{"compound": "amorphous phase of InGaZnO4 (270 K/ps quench)", "system": "O atom (bonded to 1 Ga and 2 Zn; 3.68 Å from the defect) at interstitial H (charge -1; as H on metal; nearest metals Ga at 1.7 Å, Zn at 1.8 Å, Zn at 2.6 Å, In at 3.0 Å and Ga at 3.1 Å)", "method": "DFT-r2SCAN", "remark": "not checked against measurements; a learned potential made the glass; usually not the lowest form at this charge; without the cell's charged background, about 0.2 eV higher per unit of positive charge; with the core hole its sign may differ", "initial-state O 1s binding-energy shift (relative to its element's mean in the defect-free film) [eV]": -0.44, "initial-state O 1s binding-energy shift (relative to the same atom without the defect) [eV]": -0.04}